Calculated properties

capture of a free electron by vapor-phase Rh(C$_{2}$H$_{4}$)$_{2}$ with dissociation to Rh(C$_{2}$H$_{4}$)⁻ + C$_{2}$H$_{4}$ by B2GP-PLYP-D3(BJ)//ωB97X-D3(BJ) (remark: not checked against measurements) → thermodynamic threshold energy at 0 K 1.26 eV
the gas-phase dissociative ionization e⁻ + PtOF → PtF⁺ + O + 2 e⁻ by ωB97M-V//ωB97X-D3(BJ) (remark: not checked against measurements; a ground state's spin is unsure) → thermodynamic threshold energy at 0 K 13.96 eV